DFT results

| Formula | Case | Functional | Remark | Quadrupolar coupling C_Q(²H) [MHz] | η (EFG) |
|---|---|---|---|---|---|
| a-InGaZnO4 (cooling rate 3 K/ps) | H atom (neighbours Zn at 1.73 Å (which has 3 O), In at 1.80 Å (4 O); nearest O at 2.49 and 2.54 Å) at interstitial H (charge -1; as H on metal; nearest metals Zn at 1.7 Å, In at 1.8 Å, In at 2.8 Å, Ga at 3.3 Å and Zn at 3.5 Å) | LAK on r2SCAN geometries | such values missed their lab check, which had only other elements; a learned potential made the glass; usually not the lowest form at this charge | 0.061 | 0.52 |